[r²SCAN+SOC] GaAl₂PSb₂ (No. 156), neutral Ga self-interstitial, 54-atom cell, chemical potentials of the pure elements (remark: doubtful: it includes the strain energy of another functional's geometry): formation energy = 1.77 eV
[r2SCAN meta-GGA] ErCo₂Si₂ (No. 139): magnetic moment = 0.54 μB/atom
[DFT (PBEsol)] fluorite-type AuIn₂, In-site Sr, 1 in every 16 substituted: substitution energy = -0.48 eV
[HSE06 hybrid DFT] HgZn₄S₃Te₂ (No. 8), (010) surface, film thickness 4.1 Å: surface energy = 0.18 J/m2
[HISS] Y8RuCu2 (C2/m), (100) surface, 8.1 Å film (remark: doubtful: it includes the strain energy of another functional's geometry): surface energy = 1.30 J/m2
[DFT (PBEsol)] Hf2V2S4TeSe3, sheet: density of states within about 0.4 eV of the Fermi level = 0.536 states/eV per atom, spin polarisation near the Fermi level = 58.58 %, largest spin moment on one atom = 1.068 μB, energy of mixing from HfVS2Te2 and HfVS2Se2 as such sheets = -3.080 meV/atom
[DFT (PBEsol)] MgLa₂ (No. 123), (110) surface, film thickness 7.9 Å: work function = 3.21 eV
[PBEsol+DMFT] RuSn₂ (No. 140), (100) surface, film thickness 6.4 Å: largest lasting moment of a d shell in the paramagnet = 0.080 μB, largest instantaneous moment of a d shell = 1.437 μB